Simulation summary

ordered Sr0.5Ca0.5ZnF4 (space group I-4)
functional: DFT (r2SCAN)
mean Bader basin volume (Sr): 15.6 Å³
mean Bader basin volume (Ca): 11.4 Å³
mean Bader basin volume (Zn): 10.0 Å³
mean Bader basin volume (F): 14.4 Å³

Ba2ZnBiP (space group P21/m)
functional: r2SCAN+rVV10
bulk modulus: 32 GPa

Ca2Rh4AlSi3 (space group P-4m2)
functional: DFT (r2SCAN)
unscreened plasma energy of free electrons: 4.18 eV
least unscreened plasma energy over polarisations: 3.45 eV
lowest plasmon: 17.18 eV
plasmonic quality −ε1/ε2 at 633 nm: 0.51
sunlight absorbed by an opaque piece: 37 %
daylight through a 10 nm film: 33 %

BiMgRuO6 (space group P-31c)
functional: hybrid DFT (HSE06)
computed least direct gap: 1.82 eV

MgPd2In (space group P4/mmm)
functional: DFT (r2SCAN)
quadrupole coupling size (Pd): 18.2 MHz
highest NQR line (Pd): 5.46 MHz
field gradient Vzz (In): -2.69 ×10²¹ V/m²
field gradient's asymmetry (In): 0.00
quadrupole coupling size (In): 50.2 MHz
highest NQR line (In): 8.37 MHz

Pt14AgSb (space group Cmmm)
functional: DFT (r2SCAN)
reflectance (450 nm): 64 %
reflectance (550 nm): 71 %
reflectance (633 nm): 75 %
reflectance (650 nm): 76 %

Sc(NO3)2(OH)·3H2O (space group P-1)
functional: r2SCAN+rVV10
elastic constant (C45): -1.8 GPa
elastic constant (C46): -0.1 GPa
elastic constant (C56): -5.7 GPa

C18H18N4O8S2Zn (space group P-1)
functional: r2SCAN+rVV10
elastic constant (C11): 35.1 GPa
elastic constant (C12): 9.8 GPa
elastic constant (C13): 22.2 GPa
elastic constant (C22): 29.0 GPa
elastic constant (C23): 19.0 GPa
elastic constant (C33): 126 GPa

Ca2NiRhZn (space group Imm2)
functional: DFT (r2SCAN)
volume: 19.4 Å³/atom

TiTa2Ir3 (space group Cmmm)
functional: DFT (r2SCAN)
resistivity times mean free path along worst axis: 15.5 ×10⁻¹⁶ Ω m²

AgBiSn2S4 (space group P2/m)
functional: DFT (r2SCAN)
elastic constant (C11): 99.8 GPa
elastic constant (C12): 45.6 GPa
elastic constant (C13): 50.3 GPa
elastic constant (C22): 94.2 GPa
elastic constant (C23): 51.8 GPa
elastic constant (C33): 85.2 GPa

Cu(O2)F (space group Pmn21)
functional: DFT (r2SCAN)
mean spins with what they induce (Cu): 0.77 μB

Y3AlO (space group Pm-3m)
functional: DFT (r2SCAN)
formation energy: -1.48 eV/atom

Ba2MgAg3Bi4 (space group P-4m2)
functional: r2SCAN+rVV10
field gradient Vzz (Ba): 2.52 ×10²¹ V/m²
field gradient's asymmetry (Ba): 0.18
quadrupole coupling size (Ba): 14.4 MHz
highest NQR line (Ba): 7.22 MHz
field gradient Vzz (Mg): -0.29 ×10²¹ V/m²
field gradient's asymmetry (Mg): 0.00

Ba4As2S (space group Fd-3m)
functional: r2SCAN+rVV10
electrons per atom (filled shells, S 3p): 5.5
band centre from the valence band top (filled shells, S 3p): -1.78 eV

SrRh3Sn2 (space group P6/mmm)
functional: DFT (r2SCAN)
nearest neighbours (Rh–Sn): 2.64 Å
nearest neighbours (Sr–Sn): 3.42 Å